t-HfO2 (001) slab in vacuum (P42/nmc, 6 cation layers), indexed on a 3.6 × 3.6 × 5.2 Å cell, with 2 × (O replaced by 2 F) on each face per 25 Å² cell; PBEsol on r2SCAN+rVV10 geometries (remark: not checked against measurements; the bare film is only metastable; it may have no barrier to the lower form; only metastable); substitution energy per O replaced with 2 F, relative to the clean slab, with HF as reactant and H2O as by-product (negative if exothermic): -1.742 eV